Computed values

DFT (r2SCAN) run on hexagonal CCaN2Ta2 (P63/mmc) finished: density = 10.42 g cm⁻³, E_hull (compound itself excluded from the hull) = -5 meV/atom, cohesive energy (E_coh) = 7.06 eV atom⁻¹, electronic DOS g(E_F) = 0.16 per eV per atom
DFT (r2SCAN) run on orthorhombic YW2O6 (yttrium tungsten oxide) (Pmc21) finished: density = 8.05 g cm⁻³, E_hull (compound itself excluded from the hull) = 123 meV/atom, cohesive energy (E_coh) = 6.71 eV atom⁻¹, electronic DOS g(E_F) = 0.16 per eV per atom
r2SCAN+rVV10 run on Ta2Ru4CdSn (P4/mmm) finished: density = 13.24 g cm⁻³, E_hull (compound itself excluded from the hull) = -43 meV/atom, cohesive energy (E_coh) = 6.39 eV atom⁻¹
optB86b-vdW run on triclinic Cu2In2SnS5 (copper indium tin sulfide) (P1) finished: density = 4.72 g cm⁻³
DFT (r2SCAN) run on α-OSn (P4/nmm) finished: density = 6.25 g cm⁻³, E_hull (compound itself excluded from the hull) = 41 meV/atom, cohesive energy (E_coh) = 4.41 eV atom⁻¹; vs measured: density = 6.5 g/cm³, cohesive energy = 4.3188 eV per atom (tetragonal, 0 K)
DFT (r2SCAN) run on cubic Ba3WO6 (barium tungsten oxide) (Fm-3m) finished: density = 6.62 g cm⁻³, E_hull (compound itself excluded from the hull) = 106 meV/atom, cohesive energy (E_coh) = 5.95 eV atom⁻¹
DFT (r2SCAN) run on η-NTi4Zn2 finished: density = 5.79 g cm⁻³, E_hull (compound itself excluded from the hull) = 83 meV/atom, cohesive energy (E_coh) = 4.49 eV atom⁻¹, electronic DOS g(E_F) = 0.69 per eV per atom
r2SCAN+rVV10 run on Sn4AsSe3 (Pm-3m) finished: density = 6.33 g cm⁻³, E_hull (compound itself excluded from the hull) = 59 meV/atom, cohesive energy (E_coh) = 3.43 eV atom⁻¹, electronic DOS g(E_F) = 0.38 per eV per atom
DFT (r2SCAN) run on Ba3Ge4Si2 (P31m) finished: density = 5.15 g cm⁻³, E_hull (compound itself excluded from the hull) = 41 meV/atom, cohesive energy (E_coh) = 3.97 eV atom⁻¹, electronic DOS g(E_F) = 0.14 per eV per atom
r2SCAN+rVV10 run on hexagonal B5Sc3Si (P-62m) finished: density = 3.64 g cm⁻³, cohesive energy (E_coh) = 6.27 eV atom⁻¹, electronic DOS g(E_F) = 0.264 per eV per atom
DFT (r2SCAN) run on rhombohedral B3C3Ca (R32) finished: density = 2.16 g cm⁻³, E_hull (compound itself excluded from the hull) = 159 meV/atom, cohesive energy (E_coh) = 6.42 eV atom⁻¹, electronic DOS g(E_F) = 0.27 per eV per atom
DFT (r2SCAN) run on Zr3SiO8 (I-42m) finished: density = 5.53 g cm⁻³, E_hull (compound itself excluded from the hull) = 47 meV/atom, cohesive energy (E_coh) = 7.24 eV atom⁻¹